Formula & Space group & Theory & Result \\
\hline
MoPt5 & C2/m & r²SCAN & magnetic moment per atom 0.0 Bohr magnetons per atom \\
cadmium metagermanate ilmenite & - & the study of doping limits (r²SCAN, against HSE06's band edges) & upper limit of the Fermi level under n-type doping, measured down from the CBM -0.70 eV; p-type pinning level E$_{pin}$ − E$_{VBM}$ 1.36 eV \\